Computed values

r2SCAN meta-GGA gives germanium replacing zirconium in tetragonal ZrO₂ a minimum Ge–O interatomic distance in charge state 0 of 1.81 Å and a germanium displacement from the lattice site in the 0 charge state of 0.00 Å.